Simulation summary

[r2SCAN with semicore states] amorphous oxide of In and Zn in the atomic ratio 5:1, In atom (bonded to 6 O at 2.11 to 2.42 Å), sample 4, generated by quenching, no defect introduced (remark: such values missed their lab check, which had only other elements; a learned potential made the glass): quadrupole coupling C_Q of ¹¹⁵In = 196 MHz
[LAK on r2SCAN geometries] amorphous phase of In-Ga-Zn-O with 3:2:1 cation stoichiometry, In atom (bonded to 5 O; 3.18 Å from the defect) at an O vacancy with two H 2.1 and 4.1 Å away (charge +2; as one H on metal and a hydroxyl; the missing O was bonded to 1 In and 2 Ga; the metals nearest to the vacant site are Ga at 2.4 Å, In at 2.5 Å, Ga at 2.6 Å, In at 3.2 Å and In at 3.3 Å) (remark: such values missed their lab check, which had only other elements; a learned potential made the glass): quadrupole coupling C_Q of ¹¹⁵In = 111 MHz
[LAK on r2SCAN geometries] amorphous In-Zn oxide (In:Zn = 2:1), In atom (bonded to 6 O at 2.10 to 2.35 Å), defect-free, quenched sample 7 (remark: such values missed their lab check, which had only other elements; a learned potential made the glass): quadrupole coupling C_Q of ¹¹⁵In = -245 MHz
[HSE06 on r2SCAN geometries] amorphous In2O3, In atom (bonded to 6 O; 2.69 Å from the defect) at interstitial H (charge +1; as a hydroxyl; nearest metals In at 2.4 Å, In at 2.7 Å, In at 2.7 Å, In at 2.8 Å and In at 2.8 Å) (remark: such values missed their lab check, which had only other elements; a learned potential made the glass): quadrupole coupling C_Q of ¹¹⁵In = -185 MHz